First-principles data

an extra Mg atom in phosphosilicate glass with one P to eight Si (charge 0, mean over cells) was studied in DFT (r2SCAN) (remark: the glass is a bond-switching model), where its Bader net charge q$_{B}$ of Mg at the initial site of the migration path equals 1.78 e, its initial-state total magnetic moment for migration equals 0 Bohr magnetons, its nearest-neighbor distance of Mg in the initial state of migration equals 1.89 angstrom and its E$_{strain}$(IS) of the amorphous host, migration equals 7.76 eV. Al substituting for Ni at the Σ5 (310)[001] symmetric tilt grain boundary in fluorite NiSi$_{2}$ (Ni-site substitution at the loosest site, GB area per solute 0.92 nm²) was studied in DFT (r2SCAN) (remark: not checked against measurements), where its segregation energy relative to a substitutional site in bulk NiSi$_{2}$ (negative = favorable segregation) equals -1.20 eV. The reaction O-H* + MoOCl4 → O-MoCl4(OH)* on (101)-oriented α-cristobalite SiO$_{2}$ with single ≡Si–OH groups at a surface concentration of 4.9 nm⁻² (surface cell area 1.63 nm²) was studied in r²SCAN+rVV10, where its QTAIM charge of the reacting Mo atom at the transition state equals 2.56 e. aqueous-phase scission of the silicon–oxygen bond in Si(OSiH$_{3}$)(OH)$_{2}$-OSiH$_{3}$ (a molecular model for SiO$_{2}$) by HF (microsolvated by 4 extra waters, 1 mol/L etchant, associative route) was studied in ωB97M-V/SMD//B3LYP-D4 (remark: this method missed its lab check; the change with temperature is unreliable), where its maximum Gibbs energy rise from the reactants or any minimum to a later transition state at 80 °C equals 72.3 kJ/mol and its decadic logarithm of the Eyring–Polanyi rate per bond in s⁻¹ at 80 °C with etchant at 1 mol dm⁻³ equals 2.2. Within rev-vdW-DF2//r²SCAN+rVV10, the reaction LaBr2* + F* + HBr(g) → LaBr3* + HF(g) at a top La atom (originally bonded to 9 F) on (0001) LaF$_{3}$ (1.33 nm² supercell) (remark: not checked against measurements) is found to have a ligand uptake energy (negative = exothermic) of -0.09 eV. the decomposition of surface-bound CH$_{2}$CCHCH to surface-bound CHCHCCH and hydrogen adatom on Rh(111) was studied in rev-vdW-DF2 (remark: this method missed its lab check), where its E$_{a}$ from the adsorbed reactant equals 0.53 eV. Within r²SCAN+rVV10 on rescaled r²SCAN geometries, phosphorus diffusing interstitially in NiSi [Pnma] (in its equilibrium configuration P kicks out a host Ni atom and occupies its site) (remark: not checked against measurements; reaching this path from the most stable site may cost more) is found to have an E$_{m}$ in the (001) plane (w/o ZPE) of 1.87 eV and an energy barrier to diffusion parallel to the (001) plane with zero-point vibrational energy from r2SCAN of 1.85 eV. Within B2GP-PLYP-D3(BJ)//ωB97X-D3(BJ), the gas-phase EI fragmentation MoF$_{5}$Cl + e⁻ → [MoF$_{5}$]⁺ + Cl + 2e⁻ (remark: not checked against measurements) is found to have a 0 K thermochemical threshold energy of 12.13 eV. Within hybrid DFT (HSE06), a Si vacancy near the interface of SiO2 on Si(001) under 1.5% biaxial tension (7.6 Å into the Si from interface 1, at a site bonded to 4 Si) (remark: one site in one model; this method missed its lab check) is found to have an isotropic part of the 29Si hyperfine tensor at the atom with the largest spin, charge state -1 of -286.9 MHz. Within r²SCAN + Boltzmann transport with a constant mean free path, YCu$_{4}$In [F$\bar{4}$3m] (r2SCAN-optimized geometry) (remark: not checked against measurements; its Fermi surface is small, so slight doping could change this greatly) is found to have an orbital magnetoresistance with the field perpendicular to the current (three-axis average, field × mean free path = 100 T nm) of 5.1 %, an orbital magnetoresistance with the field perpendicular to the current (three-axis average, field × mean free path = 1000 T nm) of 280 %, a longitudinal Lorentz-force magnetoresistance Δρ/ρ$_{0}$ (three-axis mean, B × mean free path = 100 T nm) of 0.26 % and a longitudinal Lorentz-force magnetoresistance Δρ/ρ$_{0}$ (three-axis mean, B × mean free path = 1000 T nm) of 2.8 %. Within r²SCAN on PBEsol geometries, randomly located silicon vacancy defects (V_Si) in Pt$_{2}$Si [I4/mmm] (6.1 defects per 100 lattice sites, i.e. 18% of the Si sublattice) (remark: even the perfect host changes shape in PBEsol, so it may not keep this structure) is found to have an approximate Si share of the projected DOS at the Fermi level of 5 % and an approximate Pt share of the projected DOS at the Fermi level of 95 %. gaseous FeI3 (name: iron triiodide) was studied in PBE0-D3(BJ)//ωB97X-D3(BJ) (remark: not checked against measurements), where its ionisation energy (vertical) equals 8.97 eV, its ionization energy (adiabatic, cation rearranged) equals 9.01 eV and its adiabatic electron affinity equals 4.06 eV. Within r²SCAN+SOC + Boltzmann transport with a constant mean free path, Zr$_{5}$Sn$_{3}$P [P6$_{3}$/mcm] (r2SCAN-optimized geometry) (remark: the same calculation in r2SCAN missed its lab check; a component's sign depends on the scattering that is assumed) is found to have an ordinary low-field Hall coefficient R$_{H}$ for B ∥ a at 295 K (negative for electrons) of 9.23 ×10⁻¹⁰ m³/C, a low-field ordinary R$_{H}$ (295 K, H ∥ c) of 0.214 ×10⁻¹⁰ m³/C and a directional mean of the ordinary Hall coefficient for ω$_{cτ}$ ≪ 1 at 295 K (R$_{H}$ < 0 for electrons) of 6.23 ×10⁻¹⁰ m³/C. the gas-phase dissociative ionization e⁻ + Ta(O)H → TaO + H⁺ + 2 e⁻ was studied in B2GP-PLYP-D3(BJ)//ωB97X-D3(BJ) (remark: not checked against measurements; a ground state's spin is unsure), where its 0 K thermochemical threshold energy equals 15.97 eV. the bond-breaking step that turns adsorbed AlHI into adsorbed AlI plus hydrogen adatom on Al/Rh-terminated RhAl(110) was studied in harmonic transition-state theory on rev-vdW-DF2 (remark: this method missed its lab check on barriers; a bond is so stretched that an adsorbate may be little more than its pieces), where its log10 of the rate constant of the forward reaction in s⁻¹ at 200 °C equals 13.0, its log10 of the rate constant of the forward reaction in s⁻¹ at 300 °C equals 13.1 and its log10 of the rate constant of the forward reaction in s⁻¹ at 400 °C equals 13.1. Within TASK on r²SCAN+rVV10 geometries, a short-circuited Hf(0001)/wurtzite Al$_{0.67}$Sc$_{0.33}$N(0001)/Hf(0001) capacitor (monodomain film with 8 cation planes, chemically ordered with the minority cation in zigzag chains, lattice mismatch taken up by straining the hcp Hf) (remark: not checked against measurements; an interface reacted; a band edge is near the Fermi level in r2SCAN+rVV10, so carriers may spill into the film) is found to have an E$_{z}$ in the film (+z along the out-of-plane polarization) of 4.7 MV/cm.